When tetragonal MnCdGe2As4 (I-4) is calculated with GGA-PBEsol, the magnetic moment is 0.60 μ_B/atom. When orthorhombic MgSn2As2 (Cmc2_1) (-1% uniaxial strain along [100]) is calculated with GGA-PBEsol, the volume is 23.9 Å^3/atom. When tetragonal YLuAu4O8 (I-4) (on the lattice of YLuCu4O8) is calculated with optPBE-vdW, the DOS within ~0.4 eV of E_F is 0.513 states/eV per atom. When tetragonal HfZrPt2Pd4 (P4/mmm) is calculated with rev-vdW-DF2, the DOS within ~0.2 eV of E_F is 0.297 states/eV per atom. We ran vdW-DF-cx on HfZr4Zn (P4/mmm) and found that its DOS within ~0.2 eV of E_F is 1.322 states/eV per atom. When an atomically thin sheet of Sn2SSe is calculated with WC, the CBM depth below vacuum is 3.36 eV. We ran DFT-LDA on InAu2Bi (P-1) and found that its theoretical band gap is 0.00 eV. We ran PET-OMAD-S (machine-learned potential) on monoclinic Nb2O5 (C2/m) (+3.38% shear strain between [100] and [010]) and found that its total energy per atom referenced to zero strain is 2.026 meV per atom and its σ_shear is 1.054 GPa. When monoclinic Mn2Fe2Al7 (C2/m) is calculated with r2SCAN meta-GGA, the magnetic moment is 0.80 μ_B/atom. We ran BEEF-vdW on orthorhombic Ti2NbCo4Ge4 (Immm) (+0.75% biaxial strain in the (010) plane) and found that its DOS within ~0.4 eV of E_F is 0.773 states/eV per atom. We ran AM05+U on orthorhombic CaEuFe4Si4 (Cmmm) and found that its DOS within ~0.2 eV of E_F is 0.974 states/eV per atom, its spin polarization around the Fermi energy is -28.41 % and its max. atomic spin moment m_s is 6.646 μB. When monoclinic CoPtBr6 (C2/m) (spins alternating (001) planes) is calculated with r2SCAN+rVV10, the volume is 28.0 Å^3/atom. We ran BEEF-vdW on Ge3Sn4C3 (R3m) (at 10 GPa) and found that its DOS within ~0.2 eV of E_F is 0.267 states/eV per atom. We ran GGA-PBEsol on orthorhombic Rb2CsNbO4 (Ama2) and found that its theoretical band gap is 3.17 eV. When Fe2MnPd (Fm-3m) (at 10 GPa) is calculated with DFT-LDA, the theoretical band gap is 0.00 eV. When trigonal RbAg2TlSe2 (P-3m1) (P-3m1 order with 62% unlike pairs) is calculated with B3PW91, the theoretical band gap is 1.46 eV. When tetragonal Mg5Zr3 (I4/mmm) (-1.5% biaxial strain in the (001) plane) is calculated with HSE06 hybrid DFT, the volume is 21.7 Å^3/atom. When tetragonal CrPt9Ag2 (P4/mmm) (spins alternating (100) planes) is calculated with r2SCAN meta-GGA, the DOS within ~0.4 eV of E_F is 0.942 states/eV per atom, the max. atomic spin moment m_s is 3.138 μB and the energy relative to the FM-initialized state is 20.79 meV per Cr atom. We ran PBEsol+SOC on cubic CuRuFeAl (F-43m) and found that its DOS within ~0.2 eV of E_F is 0.845 states/eV per atom, its max. atomic spin moment m_s is 2.339 μB and its magnitude of the largest atomic orbital magnetic moment is 0.068 μB. We ran HSE06 hybrid DFT on monoclinic NiPd3Au2Sn8 (Pm) and found that its volume is 21.3 Å^3/atom. When monoclinic Sr2Bi2O2Se3 (C2/m) (at 6 GPa) is calculated with HSE06 hybrid DFT, the theoretical band gap is 1.38 eV. When rhombohedral Na4SnP2 (R-3m) is calculated with HSE06 hybrid DFT (remark: doubtful: it includes the strain energy of another functional's geometry), the E_f is -0.16 eV/atom. When BeCdSi2As4 (I-4) is calculated with GGA-PBEsol, the E_f is -0.11 eV/atom. When triclinic Au5LaS4 (P-1) is calculated with r2SCAN meta-GGA, the crystallographic density D_x is 8.859 g/cm³, the ⟨d_NN⟩ is 2.375 angstrom, the length of lattice vector a is 4.513 angstrom, the lattice parameter b is 7.099 angstrom, the length of lattice vector c is 7.598 angstrom and the mean bond length between the La site and its 6 nearest neighbours is 2.955 angstrom.